- PtPdNi2Si2Ge2 (Pm): DFT-r2SCAN density of states N(E) averaged over approximately E_F ± 0.4 eV 0.317 states/eV per atom, mixing enthalpy with respect to Pm PtPdNi2Ge4 and Pm PtPdNi2Si4 11.53 meV atom⁻¹
- WTaO4 (P-421m): SCAN density of states N(E) averaged over approximately E_F ± 0.4 eV 0.336 states/eV per atom
- B1 YSe, selenium-site phosphorus, 6.25% P substitution: DFT-PBE density of states N(E) averaged over approximately E_F ± 0.4 eV 0.507 states/eV per atom
- NbW2Mo2C5 (P3m1), Ti substituting for W (site 2 of 2), 1 in 8: DFT-r2SCAN density of states N(E) averaged over approximately E_F ± 0.4 eV 0.366 states/eV per atom
- Ni2B (I4/mcm): DFT-PBE density of states N(E) averaged over approximately E_F ± 0.4 eV 0.617 states/eV per atom
- Nb2CAs MAX phase, carbon-site boron, 12.5% B substitution: DFT-r2SCAN density of states N(E) averaged over approximately E_F ± 0.4 eV 0.320 states/eV per atom
- InGa (Pm-3m), gallium-site aluminum, 1/16 substitution: DFT-PBEsol (remark: doubtful) density of states N(E) averaged over approximately E_F ± 0.4 eV 0.481 states/eV per atom
- Ni, palladium at a substitutional site, 1/27 substitution: DFT-PBE density of states N(E) averaged over approximately E_F ± 0.4 eV 1.516 states/eV per atom, spin polarisation of the electronic states near the Fermi level -71.93 %, total magnetization of the cell 17.82 Bohr magnetons, maximum site-projected spin moment 0.726 Bohr magnetons
- ZrWS2Se2 (P3m1), Cl substituting for S (next to 3 Zr), 25% Cl: GFN1-xTB (tight binding) (remark: doubtful: it relaxed to a cell whose proportions differ from the given one's by over 8%) density of states N(E) averaged over approximately E_F ± 0.4 eV 0.416 states/eV per atom
- NbTi3C4 (R-3m), carbon-site chlorine (next to 6 Ti), 1/16 substitution: DFT-PBE density of states N(E) averaged over approximately E_F ± 0.4 eV 0.306 states/eV per atom
- ZrMoS4 (Pmmn): DFT (LDA) density of states N(E) averaged over approximately E_F ± 0.4 eV 0.579 states/eV per atom
- Mg3AsBi (Pm): DFT-PBEsol (remark: doubtful: this method may have relaxed the cell to another structure than the given one) density of states N(E) averaged over approximately E_F ± 0.4 eV 0.092 states/eV per atom
- MnP-type PtSi, platinum-site nickel, 1/16 substitution: DFT-PBE density of states N(E) averaged over approximately E_F ± 0.4 eV 0.257 states/eV per atom
- Cs2TaCl6 (Fm-3m), Bi substituting for Ta, 1 in 4: TPSS (remark: doubtful: the average over energy may be far from the value at the Fermi level itself, and can even change the other way) density of states N(E) averaged over approximately E_F ± 0.4 eV 0.324 states/eV per atom
- Pt3TeSe5 (P3m1): rev-vdW-DF2 density of states N(E) averaged over approximately E_F ± 0.4 eV 0.289 states/eV per atom
- α-SnO (P4/nmm), Ga substituting for Sn, under -0.75% of biaxial strain in the (001) plane, 1 in 16: DFT-r2SCAN density of states N(E) averaged over approximately E_F ± 0.4 eV 0.085 states/eV per atom
- body-centered cubic Ru: DFT-PBE density of states N(E) averaged over approximately E_F ± 0.4 eV 1.991 states/eV per atom, elastic stiffness c11 48.91 GPa, elastic stiffness c12 397.5 GPa, elastic stiffness c44 172.0 GPa
- Ca4AlBi (P4mm), calcium-site strontium (5-fold site), 1/16 substitution: DFT-PBE (remark: doubtful) density of states N(E) averaged over approximately E_F ± 0.4 eV 0.679 states/eV per atom
- Ag5Al (P2/m): DFT-PBE density of states N(E) averaged over approximately E_F ± 0.4 eV 0.294 states/eV per atom
- 1T-TaS2, tantalum-site scandium, 11.1% Sc substitution: PBE+D3(BJ) density of states N(E) averaged over approximately E_F ± 0.4 eV 0.408 states/eV per atom
- CsCl-type MnHg (Pm-3m), neutral Mn-on-Hg antisite, 32-atom cell: DFT-PBE density of states N(E) averaged over approximately E_F ± 0.4 eV 0.685 states/eV per atom, spin polarisation of the electronic states near the Fermi level -8.16 %, total magnetization of the cell 3.646 Bohr magnetons, maximum site-projected spin moment 3.837 Bohr magnetons
- Pd, neutral interstitial hydrogen, 27 atoms/cell: AM05 (remark: doubtful: the average over energy may be far from the value at the Fermi level itself, and can even change the other way) density of states N(E) averaged over approximately E_F ± 0.4 eV 1.481 states/eV per atom
- Mo3CrN4 (P-6m2), chromium-site copper, 1/4 substitution: DFT-PBE density of states N(E) averaged over approximately E_F ± 0.4 eV 0.484 states/eV per atom
- Na2TaBiO6 (P4/mmm): DFT-PBE (remark: doubtful) density of states N(E) averaged over approximately E_F ± 0.4 eV 0.119 states/eV per atom